Q: What does r2SCAN+rVV10 with HSE06 band edges give for a Ru(0001) coating on baddeleyite-type HfO2(001)?
A: The n-type SBH is 1.95 eV.

Task: estimate the DFT (r2SCAN) result for an Al3Ga/a-HfSiO4 stack (remark: a learned potential made the glass).
Answer: work function of the separated electrode 4.185 eV and work per unit area to separate the interface without relaxation 1.157 J m⁻²